DFT results

alpha-aluminium oxide, niobium-on-aluminum substitution (Nb_Al), net magnetization 2 μB (q = 0), 3 μB (q = -1) by HISS + one-dimensional multiphonon theory with HSE06 coupling (remark: such values missed their lab check badly, and real capture can be far faster) → electron capture cross-section σ_n at 300 K via direct multiphonon emission, defect charge q = 0 before capture 1.3e-18 cm²
anatase titania (I41/amd), zinc-on-titanium substitution (Zn_Ti), net magnetization 2 μB (q = +2), 1 μB (q = +1) by HISS + one-dimensional multiphonon theory with HSE06 coupling (remark: the same atoms are lower as another defect; other routes probably dominate; such values missed their lab check badly, and real capture can be far faster) → electron capture cross-section σ_n at 300 K via direct multiphonon emission, defect charge q = +2 before capture 1.1e-21 cm²
bixbyite In2O3 (Ia-3), N on O's site next to a vacancy of O, net spin 1 μB at charge +2 and 0 μB at charge +1, in a metastable form at charge +1 by HSE06 + one-dimensional multiphonon theory (remark: one charge is never the lowest (negative U); the host also self-traps holes; from an extrapolated curve; the repulsion is overstated; depends on where the coupling is taken; such values missed their lab check badly, and real capture can be far faster) → direct non-radiative multiphonon capture cross-section for holes at 300 K, defect initially in charge state +1 4e-20 cm², direct non-radiative multiphonon capture cross-section for holes at 150 K, defect initially in charge state +1 7.6e-22 cm², direct non-radiative multiphonon capture cross-section for holes at 450 K, defect initially in charge state +1 2.5e-19 cm², nonradiative hole capture coefficient at 300 K, direct multiphonon emission, for a centre initially in charge state +1 2.1e-13 cm³/s, E_a(σ_p) near 300 K, q = +1 before capture 0.13 eV
tetragonal strontium titanium oxide (I4/mcm), rhenium-on-titanium substitution (Re_Ti), net magnetization 2 μB (q = +1), 3 μB (q = 0) by HISS + one-dimensional multiphonon theory with HSE06 coupling (remark: depends on the cell's size; may include a distortion of the host itself; such values missed their lab check badly, and real capture can be far faster) → electron capture cross-section σ_n at 300 K via direct multiphonon emission, defect charge q = +1 before capture 1.4e-14 cm²
beta-silicon nitride, carbon-on-silicon substitution (C_Si), net magnetization 1 μB (q = -1), 0 μB (q = -2) by r2SCAN + one-dimensional multiphonon theory with HSE06 coupling (remark: one charge is never the lowest (negative U); such values missed their lab check badly, and real capture can be far faster) → electron capture cross-section σ_n at 300 K via direct multiphonon emission, defect charge q = -1 before capture 1.2e-16 cm²
wurtzite ZnO (P63mc), Ga on Zn's site next to a vacancy of Zn, net spin 2 μB at charge +1 and 1 μB at charge 0 by HSE06 + one-dimensional multiphonon theory (remark: the carrier changes its orbital on the way; near or past the s-wave limit, so it only shows fast capture; such values missed their lab check badly, and real capture can be far faster) → direct non-radiative multiphonon capture cross-section for holes at 300 K, defect initially in charge state 0 2.9e-14 cm², direct non-radiative multiphonon capture cross-section for holes at 150 K, defect initially in charge state 0 4.4e-14 cm², direct non-radiative multiphonon capture cross-section for holes at 450 K, defect initially in charge state 0 2.1e-14 cm², nonradiative hole capture coefficient at 300 K, direct multiphonon emission, for a centre initially in charge state 0 2.6e-07 cm³/s, E_a(σ_p) near 300 K, q = 0 before capture -0.02 eV
silicon-I, platinum–carbon defect pair (Pt_Si–C_i), total magnetic moment 0 μB for q = 0 and 1 μB for q = -1, metastable configuration at q = -1 by HSE06 + one-dimensional multiphonon theory (remark: the same atoms are lower as another defect; the spin is unsure; other routes probably dominate; such values missed their lab check badly, and real capture can be far faster) → electron capture cross-section σ_n at 300 K via direct multiphonon emission, defect charge q = 0 before capture 4.9e-19 cm², electron capture cross-section σ_n at 150 K via direct multiphonon emission, defect charge q = 0 before capture 1.6e-20 cm², electron capture cross-section σ_n at 450 K via direct multiphonon emission, defect charge q = 0 before capture 4.8e-18 cm², C_n (300 K, direct multiphonon capture, defect charge q = 0 before capture) 1e-11 cm³/s, local Arrhenius activation energy of the electron-capture cross-section σ_n at about 300 K, trap charge 0 before capture 0.15 eV
wurtzite beryllia, vacancy on the beryllium sublattice (V_Be), net magnetization 1 μB (q = -1), 0 μB (q = -2) by r2SCAN + one-dimensional multiphonon theory with HSE06 coupling (remark: the carrier changes its orbital on the way; from an extrapolated curve; other routes probably dominate; such values missed their lab check badly, and real capture can be far faster) → direct non-radiative multiphonon capture cross-section for holes at 300 K, defect initially in charge state -2 3e-17 cm²
zinc-blende InP (F-43m), Pd on In's site, net spin 2 μB at charge +1 and 3 μB at charge 0 by HSE06 + one-dimensional multiphonon theory (remark: the same atoms are lower as another defect; the spin is unsure; from an extrapolated curve; such values missed their lab check badly, and real capture can be far faster) → direct non-radiative multiphonon capture cross-section for holes at 300 K, defect initially in charge state 0 5.6e-14 cm², direct non-radiative multiphonon capture cross-section for holes at 150 K, defect initially in charge state 0 9.7e-14 cm², direct non-radiative multiphonon capture cross-section for holes at 450 K, defect initially in charge state 0 3.9e-14 cm², nonradiative hole capture coefficient at 300 K, direct multiphonon emission, for a centre initially in charge state 0 7.9e-07 cm³/s, E_a(σ_p) near 300 K, q = 0 before capture -0.02 eV
disilicon dinitride oxide (Cmc21), chromium-on-silicon substitution (Cr_Si), net magnetization 3 μB (q = -1), 4 μB (q = -2) by HISS + one-dimensional multiphonon theory with HSE06 coupling (remark: depends on where the coupling is taken; such values missed their lab check badly, and real capture can be far faster) → electron capture cross-section σ_n at 300 K via direct multiphonon emission, defect charge q = -1 before capture 2.9e-20 cm²
zinc-blende GaAs (F-43m), interstitial Mo, net spin 2 μB at charge +2 and 1 μB at charge +1 by r2SCAN + one-dimensional multiphonon theory with HSE06 coupling (remark: from an extrapolated curve; such values missed their lab check badly, and real capture can be far faster) → direct non-radiative multiphonon capture cross-section for holes at 300 K, defect initially in charge state +1 2.3e-15 cm²
cubic Y2O3 (Ia-3), Sb on Y's site, on the Y site with 6 O neighbours at a mean 2.28 Å, net spin 0 μB at charge +2 and 1 μB at charge +1 by r2SCAN + one-dimensional multiphonon theory with HSE06 coupling (remark: one charge is never the lowest (negative U); the host also self-traps holes; such values missed their lab check badly, and real capture can be far faster) → direct non-radiative multiphonon capture cross-section for holes at 300 K, defect initially in charge state +1 1.8e-22 cm²
CuAu-I ordered In0.5Ga0.5As (P-4m2), copper-on-gallium substitution (Cu_Ga), net magnetization 1 μB (q = -1), 0 μB (q = -2) by HSE06 + one-dimensional multiphonon theory (remark: other routes probably dominate; such values missed their lab check badly, and real capture can be far faster) → electron capture cross-section σ_n at 300 K via direct multiphonon emission, defect charge q = -1 before capture 1.1e-19 cm², electron capture cross-section σ_n at 150 K via direct multiphonon emission, defect charge q = -1 before capture 8.5e-20 cm², electron capture cross-section σ_n at 450 K via direct multiphonon emission, defect charge q = -1 before capture 1.1e-19 cm², C_n (300 K, direct multiphonon capture, defect charge q = -1 before capture) 6.6e-12 cm³/s, local Arrhenius activation energy of the electron-capture cross-section σ_n at about 300 K, trap charge -1 before capture 0.00 eV
IGZO (P2/m), hafnium–oxygen defect pair (Hf_In–O_i), with an ordered cation distribution, In sublattice site surrounded by 6 O at 2.19 Å on average, net spin moment 1 μB when the charge is +2 and 0 μB when it is +1 by DD-r2SCAN + one-dimensional multiphonon theory with HSE06 coupling (remark: such values missed their lab check badly, and real capture can be far faster) → direct non-radiative multiphonon capture cross-section for holes at 300 K, defect initially in charge state +1 4.7e-19 cm²
cubic scandium(III) oxide (Ia-3), vacancy on the oxygen sublattice (V_O), net magnetization 1 μB (q = +1), 0 μB (q = 0) by DD-r2SCAN + one-dimensional multiphonon theory with HSE06 coupling (remark: other routes probably dominate; such values missed their lab check badly, and real capture can be far faster) → electron capture cross-section σ_n at 300 K via direct multiphonon emission, defect charge q = +1 before capture 2.2e-17 cm²
hexagonal lanthanum(III) oxide, carbon-on-oxygen substitution (C_O), total magnetic moment 1 μB for q = +5 and 0 μB for q = +4, metastable configuration at q = +5 by HISS + one-dimensional multiphonon theory with HSE06 coupling (remark: it has rearranged away from the named sites; one charge is never the lowest (negative U); an unsure charge correction; the host also self-traps holes; other routes probably dominate; the repulsion is overstated; such values missed their lab check badly, and real capture can be far faster) → direct non-radiative multiphonon capture cross-section for holes at 300 K, defect initially in charge state +4 1.3e-22 cm²